Computed values

With a constant relaxation time in r2SCAN with spin-orbit coupling, we obtain for As2 Ba1 Sn2 (R-3m, rhombohedral) (temperature: 600, doping: 20) a Seebeck coefficient at 600 K and an electron concentration of 10²⁰ cm⁻³ in the constant relaxation time approximation of -142 uV/K and a S (p-type, 10²⁰ cm⁻³, 600 K, constant τ) of 141 uV/K.
Calculations on Lu1 Ru1 (Pm-3m, cubic) with r2SCAN yield a formation enthalpy of -0.45 eV/atom.
Calculations on Ga1 Mg2 Zn1 (Fm-3m, cubic) with PBEsol yield an atomic volume of 17.9 Å³/atom.
Calculations on Nd3 O7 Ta1 (C2221, orthorhombic) with r2SCAN yield a volumetric mass density of 7.45 g/cm3 and a signed distance to the hull of all other phases (positive above) of -33 meV/atom.
With r2SCAN, we obtain for As1 B1 Ca1 O5 (P31, trigonal) a net magnetization of 0.00 μB per atom.
Calculations on Fr2 Li1 O4 V1 (Cmc21, orthorhombic) with r2SCAN+rVV10 yield a net magnetization of 0.00 μB per atom.
Calculations on Na1 O1 Rb1 (P4/nmm, tetragonal) with the Bethe-Salpeter equation (on r2SCAN's bands) yield a Bethe-Salpeter binding energy E_b of the first singlet exciton of 0.515 eV, a splitting between the lowest singlet and the lowest bright exciton of 0.000 meV, a total oscillator strength per unit volume of the lowest-energy bright exciton of 1.82 per nm³ and a singlet–triplet exchange splitting of the lowest exciton of 76.7 meV.
With r2SCAN, we obtain for Y3Au3Bi2Sb2 (I213) a volumetric mass density of 10.06 g/cm3, a signed distance to the hull of all other phases (positive above) of 21 meV/atom and a cohesive energy E_c of 4.07 eV/atom.